Task: estimate the PET-OMat-S (machine-learned potential) result for Cu substituting for Pd in Hf2PdAg3 in P4mm (1 in 4).
Answer: substitutional energy 1.39 eV

Q: What does r2SCAN give for a neutral vacancy on the titanium sublattice (site 2 of 5) in In3PtTi12 in P4/mmm, No. 123 (32-atom supercell, elemental reference states)?
A: The formation energy is 1.73 eV.

Q: What does r²SCAN+SOC give for Ga5IrZr3 in P31m, No. 157?
A: The density of states within about 0.4 eV of the Fermi energy is 0.407 states/eV per atom.

Q: What does MACE-MPA-0 (machine-learned potential) give for the (010) surface of C2S in C2/c, No. 15 (11.0 Å thick film)?
A: The surface energy is 0.69 J/m².

Task: estimate the PET-OMAD-S (machine-learned potential) result for the (010) surface of Sn3Ir2 in C2/c, No. 15 (9.0 Å thick film).
Answer: surface energy 1.15 J/m²

Experiment gives MnSr2Ge2OS6 (P-421m) a band gap of 3.2 eV (tetragonal).
Q: What does PBEsol give for melilite-type MnSr2Ge2OS6 (remark: not the ground state)?
A: The calculated widest gap in the density of states around EF is 0.894 eV and the calculated gap between the highest occupied and lowest unoccupied levels is 0.894 eV.

Q: What does HSE06 give for an antimony atom occupying a selenium lattice site (site 2 of 4) in AgBSe2 in P1, No. 1 (substituted fraction x = 1/16) (remark: doubtful: it includes the strain energy of another functional's geometry)?
A: The substitutional energy is 2.53 eV.

Task: estimate the PBEsol result for Pt2Ti4Si3Ge in Amm2, No. 38.
Answer: bulk modulus B 177 GPa